Computed values

| Compound | Space group | Case | Functional | Remark | Result |
|---|---|---|---|---|---|
| (11-20)-oriented BaPd2Au surface | R-3m | 4.6 Å thick film | r2SCAN | - | mean distance to the nearest neighbour 2.762 Å; distance between the film's outermost nuclei 2.471 Å; shortest distance between two atoms 2.687 Å |
| (1 1 0)-oriented Ti4MnRh3 surface | P4/mmm | 6.3 Å thick film | r2SCAN | - | mean distance to the nearest neighbour 2.549 Å; distance between the film's outermost nuclei 4.548 Å; shortest distance between two atoms 2.428 Å |
| (0 1 0)-oriented RbBr2Cl surface | Cm | 10.2 Å thick film | PBEsol | doubtful | mean distance to the nearest neighbour 2.666 Å; distance between the film's outermost nuclei 8.130 Å; shortest distance between two atoms 2.467 Å |
| ScTi2Ru3 | P4/mmm | (101) surface, 11.7 Å film | r2SCAN | - | mean distance to the nearest neighbour 2.572 Å; distance between the film's outermost nuclei 10.36 Å; shortest distance between two atoms 2.424 Å |
| (1 1 0)-oriented VWGeSi3 surface | P4mm | 9.0 Å thick film | r2SCAN | - | mean distance to the nearest neighbour 2.507 Å; distance between the film's outermost nuclei 7.261 Å; shortest distance between two atoms 2.388 Å |
| RuPtAl4 | R-3m | (11-20) surface, 8.3 Å film | r2SCAN | - | mean distance to the nearest neighbour 2.468 Å; distance between the film's outermost nuclei 6.282 Å; shortest distance between two atoms 2.429 Å |
| (1 0 0)-oriented CaZrP surface | P4/nmm | 18.5 Å thick film | r2SCAN | - | mean distance to the nearest neighbour 2.855 Å; distance between the film's outermost nuclei 16.77 Å; shortest distance between two atoms 2.664 Å |
| (11-20)-oriented Hf6NO surface | R-3 | 11.0 Å thick film | r2SCAN | - | mean distance to the nearest neighbour 2.201 Å; distance between the film's outermost nuclei 9.798 Å; shortest distance between two atoms 2.090 Å |
| (11-20)-oriented CoNi2Cu5 surface | R3m | 5.0 Å thick film | r2SCAN | - | mean distance to the nearest neighbour 2.397 Å; distance between the film's outermost nuclei 3.629 Å; shortest distance between two atoms 2.329 Å |
| Hf5TaFe4 | P4/mmm | (110) surface, 8.8 Å film | PBEsol | - | mean distance to the nearest neighbour 2.603 Å; distance between the film's outermost nuclei 6.706 Å; shortest distance between two atoms 2.506 Å |
| CaAg2Zn2 | I4/mmm | (100) surface, 4.1 Å film | r2SCAN | - | mean distance to the nearest neighbour 2.701 Å; distance between the film's outermost nuclei 3.285 Å; shortest distance between two atoms 2.576 Å |
| (11-20)-oriented PtNi2Si4 surface | R-3m | 5.5 Å thick film | r2SCAN | - | mean distance to the nearest neighbour 2.281 Å; distance between the film's outermost nuclei 3.762 Å; shortest distance between two atoms 2.234 Å |
| (11-20)-oriented CsScGeBr6 surface | P312 | 7.0 Å thick film | r2SCAN | - | mean distance to the nearest neighbour 2.645 Å; distance between the film's outermost nuclei 6.344 Å; shortest distance between two atoms 2.432 Å |
| (1 1 0)-oriented ScTa4Fe5 surface | P4/mmm | 4.3 Å thick film | PBEsol | - | mean distance to the nearest neighbour 2.399 Å; distance between the film's outermost nuclei 2.357 Å; shortest distance between two atoms 2.325 Å |
| (1 0 0)-oriented Al2BP3 surface | Imm2 | 9.0 Å thick film | HSE06 | - | mean distance to the nearest neighbour 2.097 Å; distance between the film's outermost nuclei 7.652 Å; shortest distance between two atoms 1.922 Å |
| (11-20)-oriented Nb2Ru surface | P-3m1 | 9.0 Å thick film | r2SCAN | - | mean distance to the nearest neighbour 2.670 Å; distance between the film's outermost nuclei 6.847 Å; shortest distance between two atoms 2.586 Å |
| (0 0 1)-oriented LaZnGa3 surface | P21/m | 17.1 Å thick film | PBEsol | - | mean distance to the nearest neighbour 2.628 Å; distance between the film's outermost nuclei 15.57 Å; shortest distance between two atoms 2.432 Å |
| Bi2O2BrI | P4mm | two-dimensional crystal, 2 layers thick | r²SCAN+D3(BJ) | - | mean distance to the nearest neighbour 2.646 Å; height between the outermost atoms 14.73 Å; mean spacing of the layers 8.815 Å |
| NbV5W4 | P4/mmm | (110) surface, 6.5 Å film | r2SCAN | - | mean distance to the nearest neighbour 2.616 Å; distance between the film's outermost nuclei 4.473 Å; shortest distance between two atoms 2.569 Å |
| Ta3Mo | - | (001) thin film, ~11 Å thick ({332} of the parent cubic lattice), outermost Ta replaced by Nb | PBEsol | - | mean distance to the nearest neighbour 2.671 Å; height between the outermost atoms 9.830 Å; distance from a replaced site to the nearest atom of the rest of the film 2.585 Å |
| (1 0 0)-oriented TaPt5 surface | C2/m | 12.6 Å thick film | r2SCAN | - | mean distance to the nearest neighbour 2.709 Å; distance between the film's outermost nuclei 11.10 Å; shortest distance between two atoms 2.655 Å |
| (10-10)-oriented Sc2Pt3Sn surface | P-3m1 | 11.9 Å thick film | r2SCAN | - | mean distance to the nearest neighbour 2.712 Å; distance between the film's outermost nuclei 10.57 Å; shortest distance between two atoms 2.615 Å |
| (0 1 0)-oriented Y2CuAl3 surface | Cm | 4.4 Å thick film | r2SCAN | - | mean distance to the nearest neighbour 2.659 Å; distance between the film's outermost nuclei 2.474 Å; shortest distance between two atoms 2.433 Å |
| (0 1 0)-oriented SrSn5 surface | Immm | 13.9 Å thick film | r2SCAN | - | mean distance to the nearest neighbour 3.076 Å; distance between the film's outermost nuclei 13.74 Å; shortest distance between two atoms 2.955 Å |